Computed values

## ZrSc7Sb4 (space group I-42m)
PET-OMat-S (machine-learned potential) results
formation energy: -0.8 eV/atom

## RuIr2Si2 (space group P-3m1)
vdW-DF-cx results
formation energy: -0.5 eV/atom